Calculated properties

| Formula | Space group | Method | Remark | Result |
|---|---|---|---|---|
| Li3ErSc2Se6 | C2/m | DFT-r2SCAN | 4f levels left out | calculated minimum vertical gap between the valence and conduction bands 2.21 eV |
| SrCo(SeO₄)₂ | R-3 | DFT-HSE06 | - | calculated minimum vertical gap between the valence and conduction bands 4.50 eV |
| Cs₂TcBr₆ | Fm-3m | DFT-HSE06 | - | calculated minimum vertical gap between the valence and conduction bands 2.73 eV |
| RbLiSO₄ | P2₁/c | DFT-HSE06 | - | calculated minimum vertical gap between the valence and conduction bands 7.27 eV; calculated band gap with SOC 7.21 eV |